Simulation summary

HSE06 run on sapphire (aluminum(III) oxide), Mn(Al), charge +1, 3 unpaired electrons finished: d_Mn–O (3 nearest O) = 1.86 Å, radial force constant kr between Mn and each of its 3 nearest O neighbours = 9.1 eV/Å², manganese–oxygen separation for the 4th to 6th closest neighbouring oxygen atoms = 1.92 Å, radial spring constant between manganese and the 4th to 6th closest oxygen atoms = 6.1 eV/Å²
HSE06 run on rock-salt magnesium monoxide, Mn(Mg), neutral, 5 unpaired electrons finished: d_Mn–O (6 nearest O) = 2.15 Å, radial force constant kr between Mn and each of its 6 nearest O neighbours = 2.6 eV/Å²